[HISS] BaSrIr4Ge4 in Cmmm, on the lattice of SrCaIr4Ge4: DOS within ~0.2 eV of E_F = 0.208 states/eV per atom
[rev-vdW-DF2] ordered RhSn₁.₅Ge₀.₅ in Fmm2: DOS within ~0.2 eV of E_F = 0.410 states/eV per atom
[mBEEF] TiSn₂Te₆ in R3̄: DOS within ~0.2 eV of E_F = 0.700 states/eV per atom
[DFT-HSE06] Au₂Ta in I4/mmm, keeping the HfAu₂ lattice: DOS within ~0.2 eV of E_F = 0.612 states/eV per atom, Fermi velocity averaged over the Fermi surface = 4.456 10⁵ m/s
[HISS] ordered CaCuSi₀.₅Ge₀.₅ in P6̄m2 (remark: doubtful: it relaxed to a cell whose proportions differ from the given one's by over 8%): DOS within ~0.2 eV of E_F = 0.577 states/eV per atom
[MS1] Cu₃SrBaO₅ in Amm2: DOS within ~0.2 eV of E_F = 0.318 states/eV per atom
[HISS] In₃CuNi₂ in Cmmm: DOS within ~0.2 eV of E_F = 0.279 states/eV per atom
[vdW-DF-C09] Ga₂Ag₂LaSr in P3̄m1 (remark: doubtful: it relaxed to a cell whose proportions differ from the given one's by over 8%): DOS within ~0.2 eV of E_F = 0.827 states/eV per atom